DFT results

* C [Fd3̄m], H at an interstitial site, spin magnetic moments of 1 and 0 μB in charge states 0 and -1, respectively: HSE (remark: such energies were too low in their lab check) vertical emission energy if radiative (electron capture at charge 0) 1.25 eV, vertical photoionization energy (electron release from charge -1) 1.48 eV, vertical emission energy if radiative (hole capture at charge -1) 3.82 eV, vertical photoionization energy (hole release from charge 0) 4.05 eV